Simulation summary

* orthorhombic HfZr3Ru4 in Pmmm: r2SCAN absorption cross section per unit volume of a small sphere in water from 400 to 700 nm 10 μm²/μm³, absorption cross section per unit volume of a small sphere in water from 700 to 1350 nm 4.6 μm²/μm³
* monoclinic Cu2AlSe2S in Cc: r2SCAN resistivity–mean free path product along the worst axis 32.6 ×10⁻¹⁶ Ω m²